{"formula": "K2Rb2CdP2", "sg": "R3m", "xc": "DFT (r2SCAN)", "K_0 [GPa]": 17}
{"formula": "Ba2CuP2O8", "sg": "C2/m", "xc": "HISS", "remark": "not the ground state", "magnetization M [μB/atom]": 0.1}
{"formula": "Sc7CoBr12", "sg": "R-3", "case": "Hf on the Sc site (next to 5 Br and 1 Co), 7.14% Hf-doped", "xc": "DFT (PBEsol)", "net spin magnetization integrated over the cell [μB]": 1, "maximum local spin moment [μB]": 0.335}
{"formula": "SnGe4S2Se3", "sg": "R3m", "xc": "DFT (PBEsol)", "lattice constant a [Å]": 3.907, "c-axis lattice parameter [Å]": 49.34}
{"formula": "Fr2TaOCl5", "sg": "I4mm", "xc": "hybrid DFT (HSE06)", "formation enthalpy [eV atom⁻¹]": -2.0}
{"formula": "PtNi3", "sg": "R-3m", "xc": "r2SCAN+rVV10", "calculated band gap [eV]": 0.0}
{"formula": "CaPb", "sg": "P4/mmm", "case": "(101)-oriented surface, 11.2 Å slab", "xc": "PET-OMat-S (machine-learned potential)", "surface energy per unit area [J m-2]": 0.5}
{"formula": "ordered Ta0.25Nb0.75As0.5P0.5", "sg": "Cm", "case": "(010)-oriented surface, 6.8 Å slab", "xc": "DFT (PBEsol)", "calculated band gap [eV]": 0.0}
{"formula": "NbW3S7Te", "sg": "P3m1", "xc": "r2SCAN+SOC", "N(E) within ~0.4 eV of E_F [states/eV per atom]": 0.219}
{"formula": "CaGaAlS4", "sg": "Cmcm", "case": "neutral S interstitial, 56-atom host supercell, chemical potentials taken from the elemental phases", "xc": "hybrid DFT (HSE06)", "remark": "doubtful: it includes the strain energy of another functional's geometry", "defect formation energy [eV]": 1.4}
{"formula": "BaNi2Ga2", "sg": "I4/mmm", "case": "(100)-oriented surface, 4.2 Å slab", "xc": "HSEsol", "calculated band gap [eV]": 0.0}
{"formula": "ordered BeSn0.5Ge0.5P2", "sg": "I-4", "xc": "DFT (PBEsol)", "average volume per atom [Å3/atom]": 18}
{"formula": "antifluorite dipotassium hexabromorhenate", "sg": "Fm-3m", "xc": "PET-OMat-S (machine-learned potential)", "remark": "not the ground state", "longitudinal wave velocity of the polycrystalline aggregate [km/s]": 2.069, "polycrystalline transverse sound velocity [km/s]": 1.064, "θ_D from elastic constants [K]": 109.9}
{"formula": "aluminium nitride (AlN)", "sg": "F-43m", "case": "Sb on the Al site, site fraction 1/27", "xc": "DFT (r2SCAN)", "substitution energy [eV]": 8.0}
{"formula": "La4Sn2O", "sg": "I4/mmm", "xc": "DFT (LDA)", "N(E) within ~0.2 eV of E_F [states/eV per atom]": 1.111}
{"formula": "CsVCl6", "sg": "F-43m", "case": "Sn substituting for V, 1 in 4", "xc": "hybrid DFT (HSE06)", "remark": "doubtful: the run may have ended in a false, metastable or unconverged electronic or spin state", "calculated ε(lowest unoccupied) − ε(highest occupied) [eV]": 0.000}